With r²SCAN, we obtain for F2H2Sn [C2/c] a hole mass (harmonic mean over directions) of 1.076 m_e.

With r²SCAN+rVV10, we obtain for H12N3OPSi6 [R3m] (remark: doubtful) a hole mass (harmonic mean over directions) of 7.398 m_e.

Calculations on potassium thioarsenate [I-43m] (using the Rb3AsS4 cell parameters) with v2-sregTM yield a hole mass (harmonic mean over directions) of 1.824 m_e.

Calculations on Al2InP3 [C2/m] (1.5 GPa) with SCAN (remark: doubtful) yield a hole mass (harmonic mean over directions) of 0.364 m_e.

With optB86b-vdW, we obtain for Sc2Ga4AlInO12 [C2] (remark: doubtful) a hole mass (harmonic mean over directions) of 2.408 m_e.

Calculations on ordered AlP0.5As0.5 [R3m] with mBEEF yield a hole mass (harmonic mean over directions) of 0.322 m_e.

Calculations on CH8N4O4Te [P-1] with rVV10 yield a hole mass (harmonic mean over directions) of 2.772 m_e.

Calculations on K2MgSe4Si [I-42m] with PBEsol yield a hole mass (harmonic mean over directions) of 1.242 m_e.

With WC, we obtain for Cu3NbSeTe3 [R3m] a hole mass (harmonic mean over directions) of 0.360 m_e.

Calculations on C10H8I2N2Ni [C2/c] (using the C10H8I2N2Pt cell parameters) with r²SCAN+rVV10 (remark: doubtful) yield a hole mass (harmonic mean over directions) of 5.567 m_e.

With HLE16, we obtain for Ag2InSbTe4 [C2] (using the Ag2SbGaTe4 cell parameters) (remark: doubtful) a hole mass (harmonic mean over directions) of 0.997 m_e.

With rVV10, we obtain for Cl4H2Si2 [P2_1/c] (remark: doubtful) a hole mass (harmonic mean over directions) of 5.537 m_e.

With MS1, we obtain for CaOS [Imm2] a hole mass (harmonic mean over directions) of 1.299 m_e.

Calculations on cubic calcium metasilicate perovskite [Pm-3m] (ε_[001] = -1.5%, uniaxial) with r²SCAN yield a hole mass (harmonic mean over directions) of 0.891 m_e, an energy relative to the unstrained cell of 2.034 meV/atom and a uniaxial stress, positive in tension of -4.576 GPa.

Calculations on Rb2TeSeS4 [P1] (+2.4% uniaxial strain along [001]) with r²SCAN (remark: doubtful) yield a hole mass (harmonic mean over directions) of 1.299 m_e.

Calculations on YbAsO4 [I41/amd] (+3% uniaxial strain along [001], other dimensions held) with MS2 (remark: doubtful) yield a hole mass (harmonic mean over directions) of 2.730 m_e.

Calculations on MoReSe6Ta [Cm] with HLE17 yield a hole mass (harmonic mean over directions) of 1.470 m_e.

With r²SCAN, we obtain for CaMo2O4 [I4_1/amd] a hole mass (harmonic mean over directions) of 0.855 m_e and a largest spin moment on one atom of 2.135 μB.

With GLLB-SC, we obtain for 3R beta-CCuNS a hole mass (harmonic mean over directions) of 0.733 m_e.

With r²SCAN+D3(BJ), we obtain for Hf2PtS6 [R-3] (remark: doubtful) a hole mass (harmonic mean over directions) of 0.590 m_e.

Calculations on brannerite-type zinc metavanadate (under uniaxial strain of +2% in the [001] direction, other dimensions fixed) with vdW-DF-cx yield a hole mass (harmonic mean over directions) of 1.266 m_e.

With r²SCAN+D3(BJ)-ATM, we obtain for CaO7V2Zn [C2] a hole mass (harmonic mean over directions) of 2.387 m_e.

With AM05, we obtain for Cs3F4In [R3m] a hole mass (harmonic mean over directions) of 3.024 m_e.

With r²SCAN, we obtain for a sheet of InSiTe3 a hole mass (harmonic mean over directions) of 0.349 m_e.